{"formula": "otherwise hydrogen-covered silicon (110) face", "case": "band of the Si-H stretch of SiH bonded to three Si (2 modes per cell) at the reacting site after the step SiH2Cl2(g) → SiH2Cl* + Cl* (at two bonded surface atoms (bare Ge and bare Ge)), slab model with a cell area of 1.3 nm²", "xc": "DFT-PBEsol", "remark": "not checked against measurements; the product may have lower forms; rough, from few k-points", "IR intensity per cell summed over both in-plane directions [km/mol]": 35}
{"formula": "α-quartz SiO2(0001), geminal silanol coverage 9.7 nm⁻², after F replacement of 3.5 nm⁻² OH", "case": "in-plane supercell area: 1.44 nm2", "xc": "r²SCAN+rVV10", "remark": "from a provisional projection", "average Si-O back-bond ICOHP before surface modification (bonds that stay intact, surface Si that receives 1 added F) [eV]": -8.92, "⟨ICOHP⟩ of intact Si–O backbonds, after modification, surface Si with 1 added F [eV]": -9.07}
{"formula": "reaction COS(g) → CS(g) + O(g)", "xc": "r²SCAN-D4//ωB97X-D3(BJ)", "remark": "not checked against measurements", "0 K bond dissociation energy [eV]": 7.34}
{"formula": "aqueous conversion of [NbO(NH2OH)(OH)3(H2O)] (distorted octahedral, singlet, ligand bound by 1 O on N, protonated at amine N) to [NbO(NH2O)(OH)2(H2O)2] (pentagonal bipyramidal, singlet, ligand bound by 1 O on N and 1 amine N)", "case": "balanced by liquid water; ligand, in any protonation state: hydroxylamine", "xc": "ωB97M-V/SMD//B3LYP-D4 with no outer waters", "remark": "not checked against measurements", "standard Gibbs free energy change at 25 °C [kJ mol⁻¹]": -4.7}
{"formula": "fragmentation of adsorbed SiCl2N(CH3)2 into N(CH3)2 and SiCl2 adspecies on Si-terminated CoSi2(111)", "xc": "rev-vdW-DF2", "N-Si bond length in the transition state (breaking bond) [angstrom]": 2.90, "imaginary frequency of the transition state (magnitude, rigid slab) [1/cm]": 91, "q_ads(TS), net Bader charge [e]": -0.62, "zero-point energy correction to the forward activation energy [eV]": -0.05}
{"formula": "amorphous InGaZnO_x (In/Ga/Zn molar ratio 2/2/1)", "case": "O atom (bonded to 1 In and 2 Ga at 1.82 to 2.23 Å), quenched, defect-free, sample ID 3", "xc": "DFT-r2SCAN", "remark": "such values missed their lab check; a learned potential made the glass", "NQCC C_Q for ¹⁷O [MHz]": 5.00, "quadrupolar asymmetry parameter η_Q": 0.74}
{"formula": "cubic copper", "sg": "Fm-3m", "case": "Fe solute substituting for Cu at the edge dislocation with Burgers vector 1/2⟨110⟩, dislocation with b = 1/2⟨110⟩ lying along ⟨112⟩ in the (111) slip plane, defect–image distance 8.7 Å along the line", "xc": "DFT-PBEsol", "Fe nearest-neighbour distance at the dislocation core [angstrom]": 2.49, "Löwdin atomic charge of Fe at the dislocation core [e]": 0.15, "Hirshfeld moment on the Fe atom at the dislocation core [Bohr magnetons]": 2.63, "lowest-energy site to core center distance [angstrom]": 5.2, "percentage excess in Voronoi volume at its preferred site in the pristine core [%]": 3.7}
{"formula": "amorphous InGaZnO_x (In/Ga/Zn molar ratio 1/3/6)", "case": "interstitial H (charge 0; as H on metal; nearest metals Zn at 1.8 Å, Zn at 1.8 Å, Zn at 2.1 Å, Zn at 2.4 Å and Ga at 3.0 Å)", "xc": "DFT-r2SCAN", "remark": "not checked against measurements; a learned potential made the glass; the structure isn't a minimum in HSE06; this form is never the stable one in HSE06", "standard deviation of the complete electron paramagnetic resonance line shape from hyperfine coupling to indium, gallium and hydrogen nuclei [mT]": 11.6, "rms width of the whole ESR spectrum from In, Ga and H hyperfine coupling with the dominant nucleus omitted [mT]": 5.5, "participation ratio (PR) of the spin density as a fraction of a roughly 150-atom cell": 0.077}
{"formula": "hydrogenated amorphous silicon nitride (a-SiN:H, 20 at.% H, Si44N62H26 supercell)", "case": "one H2 molecule, diffusion bottleneck in a single cell, Si6N6 ring, centred 1.72 Å from the closest atom of the pristine glass, closest contact H···H at 1.76 Å", "xc": "rev-vdW-DF2 on r²SCAN+rVV10 geometries", "remark": "not checked against measurements; the glass is a bond-switching model", "permeation barrier (highest point on the lowest-barrier path through the glass, relative to the free gas) [eV]": 1.47, "migration energy E_m (deepest site to the peak of the lowest-barrier path across the glass) [eV]": 1.47}
{"formula": "WSi2", "sg": "I4/mmm", "case": "Au migration by the vacancy mechanism, on Si's site, paired with a vacancy of Si", "xc": "optB86b-vdW on r²SCAN geometries", "remark": "not checked against measurements; may not be converged with the cell's size", "E_b(solute–vacancy), with E_b > 0 for attraction [eV]": -0.19}
{"formula": "Pca21-phase Hf0.5Zr0.5O2 with Mo on 12.5% and vacancies on 6.25% of the cation sites, the vacancies compensating the dopant charge", "case": "stress-free, single Zr14Hf12Mo4O64 special quasirandom structure, collective polarization reversal through the Pbcm intermediate with oxygen crossing the cation planes", "xc": "r²SCAN+rVV10", "remark": "this method missed its lab check; real films switch at far lower fields", "forward-switching intrinsic E_c, from the steepest gradient of the energy–polarization path [MV/cm]": 21.5, "backward intrinsic coercive field (maximum-slope estimate from the switching path) [MV/cm]": 21.5}
{"formula": "calcium and zirconium co-doped AlN, rocksalt phase, at 4.17% and 4.17% of the cation sites, respectively", "case": "0 GPa, Al44Ca2Zr2N48 quasirandom supercell, single configuration", "xc": "DFT-r2SCAN", "remark": "not checked against measurements", "a-axis lattice parameter [angstrom]": 4.113}
{"formula": "InGaZnO4 in a low-density amorphous state at 5.24 g/cm³", "case": "Zn atom (bonded to 5 O at 1.97 to 2.16 Å), quenched, defect-free, sample ID 2", "xc": "r²SCAN with semicore states", "remark": "such values missed their lab check; a learned potential made the glass; the sign means little, as η is near 1", "C_Q(⁶⁷Zn) [MHz]": 19.7}
{"formula": "hydroxylated α-Al2O3(0001) surface with 15.3 bridging OH groups per nm²", "case": "C atom (in C13H17HfO; bonded to H and 2 C; one of 3 alike) of the adsorbed product of the step O-H* + Hf(MeCp)2Me(OMe) → O-Hf(MeCp)2(OMe)* + CH4, adsorbate coverage of 0.73 per nm²", "xc": "r²SCAN+rVV10", "remark": "the product may have lower forms", "C–H bond length [angstrom]": 1.08, "minimum C–C bond length [angstrom]": 1.38, "upper end of the C–C bond-length range [angstrom]": 1.42, "height above the topmost non-hydrogen atom of the adsorbate-free surface [angstrom]": 4.0}
{"formula": "clean (110) facet of rutile-structured SnO2", "case": "top Sn atom (originally bonded to 5 O) carrying 2 Me2amd (the surface has 2 H on its O atoms; Me2amd = N,N'-dimethylacetamidinate), in-plane supercell area: 1.29 nm2", "xc": "r²SCAN+rVV10", "remark": "a state may be metastable; sensitive to the slab's thickness", "QTAIM charge of the Sn atom [e]": 2.52, "total Bader charge of the ligands [e]": -1.03, "outward movement of the Sn atom [angstrom]": 0.65, "shortest surface bond of the Sn atom [angstrom]": 2.04, "number of remaining Sn–surface bonds": 5}
{"formula": "dissociation step *CH3NCH → *CH3N + *CH on the (110) facet of CoAl terminated by both Al and Co", "xc": "rev-vdW-DF2", "remark": "not checked against measurements", "reaction energy with each species adsorbed separately [eV]": -0.17}
{"formula": "germanium-I", "case": "point defect Ni(i), at the lowest point of the migration energy curve", "xc": "DFT-r2SCAN", "remark": "this method missed its lab check", "Ω_rel at q = 0 [Å^3]": 7.6}
{"formula": "cubic rocksalt (B1) Al0.75Sc0.25N doped with zirconium on 12.5% of the cation sites, charge-balanced by vacancies on 4.17% of the cation sites", "case": "0 GPa, Al28Sc12Zr6N48 quasirandom supercell, single configuration", "xc": "DFT-r2SCAN", "remark": "the same calculation in r2SCAN+rVV10 missed its lab check", "ΔE vs. wurtzite (B4) [meV per formula unit]": 111.4}
{"formula": "the gas-phase reaction Ru(vtms)(CO)4 → Ru(vtms)(CO)3 + CO", "case": "vtms: vinyltrimethylsilane", "xc": "a collision-limit estimate on r²SCAN-D4//PBE0-D3(BJ)", "remark": "not checked against measurements", "upper-limit estimate of log10(k_∞ / s⁻¹) at T = 200 °C": 2.5, "upper-limit estimate of log10(k_∞ / s⁻¹) at T = 300 °C": 5.1, "upper-limit estimate of log10(k_∞ / s⁻¹) at T = 400 °C": 7.0}
{"formula": "single Au atom on suspended h-BN monolayer with a tetravacancy centred on one N whose 6 edge atoms are substituted by O", "xc": "RPBE on r²SCAN+rVV10 geometries", "remark": "the same calculation in r2SCAN+rVV10 missed its lab check", "penetration transition-state energy vs. free atom [eV]": 1.84, "transition-state energy of through-layer migration, adatom on the pristine layer as reference [eV]": 1.65}
{"formula": "wurtzite ZnO with Mg on 16.7% of the cation sites", "case": "(0001) film at +1% biaxial strain, one quasi-random Zn40Mg8O48 cell, uniform polarization reversal through the layered hexagonal structure", "xc": "HSE06 on r²SCAN+rVV10 geometries", "calculated band-gap energy (at the transition state) [eV]": 3.31}
{"formula": "amorphous oxide of In and Zn in the atomic ratio 1:3", "case": "Zn atom (bonded to 5 O; 3.75 Å from the defect) at an O vacancy (charge +2; the missing O was bonded to 3 In and 1 Zn; nearest metals Zn at 1.7 Å, In at 2.6 Å, In at 2.7 Å, In at 2.8 Å and Zn at 3.2 Å)", "xc": "DFT-r2SCAN", "remark": "such values missed their lab check; a learned potential made the glass; includes a lasting rearrangement of the glass", "C_Q(⁶⁷Zn) [MHz]": 20.1, "quadrupolar asymmetry parameter η_Q": 0.51}
{"formula": "rock-salt zirconium(III) nitride", "case": "point defect In(Zr)", "xc": "RPBE", "remark": "not checked against measurements", "isotropic elastic dipole (positive for lattice expansion) [eV]": 3.8}
{"formula": "substitutional Ti on one Si site 2.5 Å below the Si-terminated (112) surface of tetragonal MoSi2", "xc": "rev-vdW-DF2", "remark": "this method missed its lab check on pure metals", "substitution energy of Ti for Si relative to bulk Ti and bulk Si [eV]": 0.17, "segregation energy relative to the equivalent site 4.4 Å below the surface (negative if this site is favored) [eV]": -0.40}